We ran r2SCAN+rVV10 on La3MoSb5 (space group P6_3/mcm) (treated as non-magnetic) and found that its mass per unit volume is 7.61 g/cm^3, its cohesive energy per atom is 4.55 eV per atom and its D(E_F) is 1.257 per eV per atom.

When Li2CoBO4 (space group I-4) is calculated with r2SCAN+U, the net magnetic moment μ is 0.00 μ_B/atom.